DFT results

Crystal, Symmetry, Case, Theory, Remark, Result
aqueous oxidation of the Si-P bond of SiH2(OH)-PH2 (a cluster model of phosphorus-doped silicon) by ClO⁻, -, "extra explicit H2O: 3, etchant: 1 mol/L, reaction type: multistep oxidation", r2SCAN-D4/SMD//B3LYP-D4, "this method missed its lab check; only the oxidant's O transfer was searched, and its Cl transfer may be much faster", activation free energy at 25 °C (largest rise from the reactants or any earlier minimum) 31.0 kJ/mol; common logarithm of the transition-state theory (TST) rate per bond per second in 1 molar etchant at 25 °C 7.4
bulk solid InF3, R-3c, etch reaction InF3(s) + 3 CH3SH(g) → In(SCH3)3(g) + 3 HF(g), ωB97M-V//r2SCAN+rVV10, only r2SCAN+rVV10 has a lab check's verdict, energy change of the overall reaction per etched atom 2.49 eV
interstitial N2 in an amorphous In–Ga–Zn oxide with atomic ratio In:Ga:Zn = 2:3:1, -, average over sites adjacent to voids, hybrid DFT (HSE06), a learned potential made the glass; not checked against measurements; a lower hop is often missed; one hop doesn't show how mobile it is, "barrier height of the easiest single hop of N2 to a new site, charge state 0 2.12 eV"
"θ-TaN(0001), with a full layer of NH in the places of the next N", -, "band of the antisymmetric Ta-N stretch of NH bonded to three Ta (the lower in wavenumber of 2 such; 17 modes per cell), supercell cross-section 0.9 nm²", DFT (PBEsol), "not checked against measurements; this method's intensities are noisy here, and weak ones by twofold or more; an idealized termination; less sure, as it couples to atoms that were held", IR intensity per cell from the dynamic dipole normal to the surface 0.2 km/mol
aluminium nitride, -, "scandium incorporated on the aluminum sublattice complexed with lithium incorporated on the aluminum sublattice, charge +1, spin 3/2, about Cs symmetry, nucleus: Li with 4 N at 1.99 to 2.11 Å, part of the defect, 2.11 Å from the atom with the most spin", r2SCAN on HSE06 geometries, -, ⁷Li Fermi contact coupling A_iso -4.89 MHz; dipolar HFCC A_dip of ⁷Li (A∥ = A_iso + 2A_dip) -1.07 MHz; ⁷Li quadrupolar coupling constant C_Q 0.10 MHz; atomic spin population (Voronoi partitioning) 0.110 electrons
Al5Mo, R-3c, "interstitial O next to a vacancy of Al, vacancy on the 12c Al site, in a hole beside the vacant site", LAK + defect scattering theory, not checked against measurements, Tr(Δρ_0)/(3c) (c → 0) 27.2 μΩ cm per at.%
Al diffusion along the Σ7 (321)[-111] symmetric tilt grain boundary in fcc Cu, -, -, DFT (PBEsol), the same calculation in r2SCAN missed its lab check, "E_a along [-111], with any defect formation energy included 1.18 eV; E_a along [1-45], with any defect formation energy included 1.18 eV; activation energy difference relative to bulk diffusion, along the easiest direction -0.80 eV; Q_gb − Q_v + E_seg (minimum over directions, E_seg < 0 for segregation) -0.98 eV"
hexagonal lanthanum(III) oxide, -, interstitial tantalum atom, DFT (r2SCAN), the spin is unsure; a lower state may be missing, number of unpaired electrons in the 0 charge state 1; number of unpaired electrons in the -1 charge state 0.0